{"formula": "added Co atom in a-Y2O3", "case": "charge state q = 0, arithmetic mean over cells", "xc": "DD-PBE0 on r2SCAN geometries", "remark": "not checked against measurements; a learned potential made the glass", "barrier to migrate 10 Å from its lowest site [eV]": 2.54}
{"formula": "added In atom in a-Zn2SiO4", "case": "charge state q = +3, arithmetic mean over cells", "xc": "r2SCAN", "remark": "not checked against measurements; a learned potential made the glass; a lower path may be missing", "barrier to migrate 10 Å from its lowest site [eV]": 3.07}
{"formula": "an extra Pt atom in amorphous Al2O3", "case": "charge 0, mean over cells", "xc": "HSE06 on r2SCAN geometries", "remark": "not checked against measurements; a learned potential made the glass", "barrier to migrate 10 Å from its lowest site [eV]": 3.19}
{"formula": "one excess Ti atom in organosilicate low-k dielectric (SiCOH) with 1/4 of bridges as CH2", "case": "charge state q = 0, arithmetic mean over cells", "xc": "DD-PBE0 on r2SCAN geometries", "remark": "not checked against measurements; the glass is a bond-switching model; an electronic state is unsure; a lower path may be missing", "barrier to migrate 10 Å from its lowest site [eV]": 2.75}
{"formula": "an extra La atom in phosphosilicate glass with one P to eight Si", "case": "charge +1, mean over cells", "xc": "DD-PBE0 on r2SCAN geometries", "remark": "not checked against measurements; the glass is a bond-switching model; a lower path may be missing", "barrier to migrate 10 Å from its lowest site [eV]": 2.70}
{"formula": "added In atom in a-TiO2", "case": "charge state q = +3, arithmetic mean over cells", "xc": "PBEsol on r2SCAN geometries", "remark": "not checked against measurements; a learned potential made the glass; a lower path may be missing", "barrier to migrate 10 Å from its lowest site [eV]": 2.70}
{"formula": "an extra Sr atom in amorphous Ta2O5", "case": "charge +2, mean over cells", "xc": "HSE06 on r2SCAN geometries", "remark": "not checked against measurements; a learned potential made the glass; a lower path may be missing", "barrier to migrate 10 Å from its lowest site [eV]": 3.03}
{"formula": "added Ir atom in a-SrTiO3", "case": "charge state q = 0, arithmetic mean over cells", "xc": "HSE06 on r2SCAN geometries", "remark": "not checked against measurements; a learned potential made the glass", "barrier to migrate 10 Å from its lowest site [eV]": 1.92}